First-principles data

Q: What does DFT (PBEsol) give for a film, in (10-10) orientation, of SnFe3 (approximately 9 Å thick)?
A: The density of states within about 0.2 eV of the Fermi level is 0.783 states/eV per atom, the spin polarisation near the Fermi level is -11.47 % and the largest spin moment on one atom is 2.450 μB.

Task: estimate the HSEsol result for RuHf2 [P4/mmm].
Answer: density of states within about 0.2 eV of the Fermi level 0.545 states/eV per atom

Task: estimate the DFT (LDA) result for an Al3Cu(11-20) slab [R-3m] (7.0 Å thick).
Answer: density of states within about 0.2 eV of the Fermi level 0.362 states/eV per atom

Task: estimate the MGGAC result for a film, in (101) orientation, of IrNb (roughly 9 Å in thickness, outermost Nb sites occupied by Ta).
Answer: density of states within about 0.2 eV of the Fermi level 0.786 states/eV per atom

Task: estimate the EV93 result for an AlZn2Rh3(010) slab [Cmmm] (12.6 Å thick).
Answer: density of states within about 0.2 eV of the Fermi level 0.445 states/eV per atom

Task: estimate the DFT (PBEsol) result for a ZnPdSrGe2(100) slab [I-4m2] (4.3 Å thick).
Answer: density of states within about 0.2 eV of the Fermi level 0.540 states/eV per atom

Task: estimate the DFT (PBEsol) result for the (100) surface of SrLaNiO4 [I4mm] (5.7 Å film).
Answer: density of states within about 0.2 eV of the Fermi level 0.336 states/eV per atom, spin polarisation near the Fermi level -40.99 % and largest spin moment on one atom 0.870 μB

Task: estimate the DFT (PBEsol) result for a NbTiCAs(11-20) slab [P-6m2] (8.1 Å thick).
Answer: density of states within about 0.2 eV of the Fermi level 0.495 states/eV per atom

Q: What does DFT (r2SCAN) give for the (100) surface of CaRh2GaSi [I4mm] (8.2 Å film)?
A: The density of states within about 0.2 eV of the Fermi level is 0.532 states/eV per atom.

Q: What does DFT (PBEsol) give for a SnIn(110) slab [I41/amd] (3.4 Å thick) (remark: doubtful)?
A: The density of states within about 0.2 eV of the Fermi level is 0.681 states/eV per atom.

Task: estimate the HLE17 result for a (111) film of Cu2P (about 12 Å thick, with Au for the outermost Cu).
Answer: density of states within about 0.2 eV of the Fermi level 0.427 states/eV per atom

Q: What does DFT (PBEsol) give for a W5Ta3(110) slab [P4/mmm] (6.8 Å thick)?
A: The density of states within about 0.2 eV of the Fermi level is 0.925 states/eV per atom.